Computed values

Q: What does r2SCAN + a Boltzmann size-effect model give for AlNi2Lu2 in Immm, no. 71 (J ∥ [1-11] on (110), single crystal, Fuchs-Sondheimer-type diffuse surfaces with p = 0) (remark: not checked against measurements; its bulk resistivity comes from a calculation that missed its lab check)?
A: The 295 K resistivity of a square nanowire, 5 nm × 5 nm cross-section is 60.2 μΩ·cm, the 295 K resistivity of a square nanowire, 10 nm × 10 nm cross-section is 42.8 μΩ·cm and the 295 K resistivity of a square nanowire, 20 nm × 20 nm cross-section is 34.1 μΩ·cm.